{"formula": "4H-SiC", "case": "Si antisite on the C site adjacent to vanadium replacing Si, 4H polytype, charge 0, spin 1/2, on the quasi-cubic site of C and the quasi-cubic site of Si, about C1 symmetry, nucleus: Si with 3 C at 1.88 to 1.89 Å and 1 Si at 2.19 Å, 3.77 Å from the atom with the most spin", "xc": "r2SCAN on HSE06 geometries", "remark": "the isotropic part lacks core polarization", "²⁹Si isotropic hyperfine coupling constant [MHz]": -21.7, "²⁹Si dipolar hyperfine coupling T (A∥ = a_iso + 2T) [MHz]": -1.83}
{"formula": "diamond cubic Si", "sg": "Fd-3m", "case": "Bi on Si's site next to C on Si's site, charge 0, spin 1/2, about C3v symmetry, nucleus: Si with 4 Si at 2.35 to 2.36 Å, 8.14 Å from the atom with the most spin, mean of 3 alike", "xc": "r2SCAN on HSE06 geometries", "remark": "the isotropic part lacks core polarization", "²⁹Si isotropic hyperfine coupling constant [MHz]": -18.9, "²⁹Si dipolar hyperfine coupling T (A∥ = a_iso + 2T) [MHz]": -1.26}